First-principles data

## Co4Pt5 (space group I4/mmm)
r2SCAN results
Co-3d N(EF) per eV per Co atom: 0.83
Pt-5d N(EF) per eV per Pt atom: 0.47

## ordered Mg0.5Zn0.5Pd2 (space group C2/m)
r2SCAN results
Pd-4d N(EF) per eV per Pd atom: 0.23
Zn-3d N(EF) per eV per Zn atom: 0.007

## LuCr2Si2 (space group I4/mmm)
r2SCAN results
Lu-5d N(EF) per eV per Lu atom: 0.40
Lu-4f N(EF) per eV per Lu atom: 0.003
Cr-3d N(EF) per eV per Cr atom: 0.59
Si-3p N(EF) per eV per Si atom: 0.18

## Ni5Cu (space group Cmmm)
r2SCAN results
Ni-3d N(EF) per eV per Ni atom: 1.23
Cu-3d N(EF) per eV per Cu atom: 0.34

## La2Pd6Ge (space group R-3m)
r2SCAN results
La-5d N(EF) per eV per La atom: 0.53
La-4f N(EF) per eV per La atom: 0.052
Pd-4d N(EF) per eV per Pd atom: 0.17
Ge-4s N(EF) per eV per Ge atom: 0.048
Ge-4p N(EF) per eV per Ge atom: 0.47

## Sc2MgZr (space group R3m)
r2SCAN results
Sc-3d N(EF) per eV per Sc atom: 0.86
Zr-4d N(EF) per eV per Zr atom: 0.77

## La2Cu4InAl3 (space group P-4m2)
r2SCAN results
La-5d N(EF) per eV per La atom: 1.33
La-4f N(EF) per eV per La atom: 0.084
Cu-3d N(EF) per eV per Cu atom: 0.15
In-5s N(EF) per eV per In atom: 0.033
In-5p N(EF) per eV per In atom: 0.49
Al-3p N(EF) per eV per Al atom: 0.68

## TiPd3In2 (space group P4/mmm)
r2SCAN results
Ti-3d N(EF) per eV per Ti atom: 0.69
Pd-4d N(EF) per eV per Pd atom: 0.12
In-5s N(EF) per eV per In atom: 0.046
In-5p N(EF) per eV per In atom: 0.24

## Sm2Co3Ge5 (space group Ibam)
r2SCAN results
Sm-5d N(EF) per eV per Sm atom: 0.50
Co-3d N(EF) per eV per Co atom: 0.79
Ge-4s N(EF) per eV per Ge atom: 0.028
Ge-4p N(EF) per eV per Ge atom: 0.24

## MgAu2Sn (space group Pm)
r2SCAN results
Au-5d N(EF) per eV per Au atom: 0.068
Sn-5s N(EF) per eV per Sn atom: 0.070
Sn-5p N(EF) per eV per Sn atom: 0.48

## BaCa2Ag2Sn2 (space group R-3m)
r2SCAN results
Ba-5d N(EF) per eV per Ba atom: 0.15
Ca-3d N(EF) per eV per Ca atom: 0.13
Ag-4d N(EF) per eV per Ag atom: 0.013
Sn-5s N(EF) per eV per Sn atom: 0.001
Sn-5p N(EF) per eV per Sn atom: 0.093

## Ba2Pt5Si4 (space group C2/m)
r2SCAN results
Ba-5d N(EF) per eV per Ba atom: 0.48
Pt-5d N(EF) per eV per Pt atom: 0.29
Si-3p N(EF) per eV per Si atom: 0.46

## Ba2Pd4AgGa3 (space group P-4m2)
r2SCAN results
Ba-5d N(EF) per eV per Ba atom: 0.46
Pd-4d N(EF) per eV per Pd atom: 0.21
Ag-4d N(EF) per eV per Ag atom: 0.045
Ga-4s N(EF) per eV per Ga atom: 0.074
Ga-4p N(EF) per eV per Ga atom: 0.66

## Sc3AuN (space group Pm-3m)
r2SCAN results
Sc-3d N(EF) per eV per Sc atom: 1.58
Au-5d N(EF) per eV per Au atom: 0.13
N-2p N(EF) per eV per N atom: 0.023

## LaAl5 (space group P6/mmm)
r2SCAN results
La-5d N(EF) per eV per La atom: 0.80
La-4f N(EF) per eV per La atom: 0.15
Al-3p N(EF) per eV per Al atom: 0.28

## BaCaSn3 (space group Cmce)
r2SCAN results
Ba-5d N(EF) per eV per Ba atom: 0.13
Ca-3d N(EF) per eV per Ca atom: 0.11
Sn-5s N(EF) per eV per Sn atom: 0.007
Sn-5p N(EF) per eV per Sn atom: 0.11

## CaAu2Sb2 (space group P21/m)
r2SCAN+rVV10 results
Ca-3d N(EF) per eV per Ca atom: 0.093
Au-5d N(EF) per eV per Au atom: 0.046
Sb-5s N(EF) per eV per Sb atom: 0.032
Sb-5p N(EF) per eV per Sb atom: 0.25

## Mg7Ag2 (space group P-3m1)
r2SCAN results
Ag-4d N(EF) per eV per Ag atom: 0.021

## VCr2Si (space group Ama2)
r2SCAN results
V-3d N(EF) per eV per V atom: 0.54
Cr-3d N(EF) per eV per Cr atom: 0.76
Si-3p N(EF) per eV per Si atom: 0.085

## Hf3Fe2Ag (space group P4/mmm)
r2SCAN results
Hf-5d N(EF) per eV per Hf atom: 0.50
Fe-3d N(EF) per eV per Fe atom: 0.40
Ag-4d N(EF) per eV per Ag atom: 0.067

## Pd15Sn4Te (space group P4/mmm)
r2SCAN results
Pd-4d N(EF) per eV per Pd atom: 0.19
Sn-5s N(EF) per eV per Sn atom: 0.027
Sn-5p N(EF) per eV per Sn atom: 0.17
Te-5s N(EF) per eV per Te atom: 0.051
Te-5p N(EF) per eV per Te atom: 0.82

## Ba3Ga2Ge3 (space group Cmcm)
r2SCAN results
Ba-5d N(EF) per eV per Ba atom: 0.29
Ga-4s N(EF) per eV per Ga atom: 0.024
Ga-4p N(EF) per eV per Ga atom: 0.12
Ge-4s N(EF) per eV per Ge atom: 0.023
Ge-4p N(EF) per eV per Ge atom: 0.24

## HfZr2Ru3 (space group P4/mmm)
r2SCAN results
Hf-5d N(EF) per eV per Hf atom: 0.16
Zr-4d N(EF) per eV per Zr atom: 0.24
Ru-4d N(EF) per eV per Ru atom: 0.15

## LuMo6S8 (space group R-3)
r2SCAN results
Lu-5d N(EF) per eV per Lu atom: 0.12
Lu-4f N(EF) per eV per Lu atom: 0.001
Mo-4d N(EF) per eV per Mo atom: 0.63
S-3p N(EF) per eV per S atom: 0.17

## HfNb2C3 (space group P-3m1)
r2SCAN results
Hf-5d N(EF) per eV per Hf atom: 0.20
Nb-4d N(EF) per eV per Nb atom: 0.40
C-2p N(EF) per eV per C atom: 0.16

## LaFeGa2 (space group Cmcm)
r2SCAN results
La-5d N(EF) per eV per La atom: 0.59
La-4f N(EF) per eV per La atom: 0.061
Fe-3d N(EF) per eV per Fe atom: 0.74
Ga-4s N(EF) per eV per Ga atom: 0.015
Ga-4p N(EF) per eV per Ga atom: 0.25

## Co3Pd5 (space group P4/mmm)
r2SCAN results
Co-3d N(EF) per eV per Co atom: 1.14
Pd-4d N(EF) per eV per Pd atom: 0.38

## In3SeS3 (space group I-43m)
r2SCAN results
In-5s N(EF) per eV per In atom: 0.28
In-5p N(EF) per eV per In atom: 0.069
Se-4p N(EF) per eV per Se atom: 0.34
S-3p N(EF) per eV per S atom: 0.13

## Ba3BiO6 (space group P21/c)
r2SCAN results
Ba-5d N(EF) per eV per Ba atom: 0.032
Bi-6s N(EF) per eV per Bi atom: 0.001
Bi-6p N(EF) per eV per Bi atom: 0.003
O-2p N(EF) per eV per O atom: 0.60

## La6Sb3As2Se (space group C2/m)
r2SCAN+rVV10 results
Se-4p N(EF) per eV per Se atom: 0.033

## CoIrGaAl (space group P4mm)
r2SCAN results
Co-3d N(EF) per eV per Co atom: 0.40
Ir-5d N(EF) per eV per Ir atom: 0.23
Ga-4s N(EF) per eV per Ga atom: 0.014
Ga-4p N(EF) per eV per Ga atom: 0.11
Al-3p N(EF) per eV per Al atom: 0.10

## CaY2Pt2 (space group P4/mbm)
r2SCAN results
Ca-3d N(EF) per eV per Ca atom: 0.57
Y-4d N(EF) per eV per Y atom: 0.95
Pt-5d N(EF) per eV per Pt atom: 0.16